Computed values

RPA@r2SCAN run on ScZn2 (Cmmm) finished: energy relative to the P6/mmm structure = 1.51 meV/atom